DFT results

TiSi2 (titanium disilicide) in Cmcm, no. 63, stoichiometric composition by RPBE + transition-state theory with r2SCAN vibrations (remark: the same calculation in r2SCAN missed its lab check on diffusion in compounds; leaves out a mechanism that could be faster; a lower path may exist) => Ea(Df.u., ∥ c, 300 °C) for net transport of whole formula units, non-tracer 3.80 eV, log10[Df.u. (cm² s⁻¹)] for net mass transport, not tracer diffusion, at 100 °C, ∥ c -50.1, log10[Df.u. (cm² s⁻¹)] for net mass transport, not tracer diffusion, at 300 °C, ∥ c -32.2, log10[Df.u. (cm² s⁻¹)] for net mass transport, not tracer diffusion, at 400 °C, ∥ c -27.2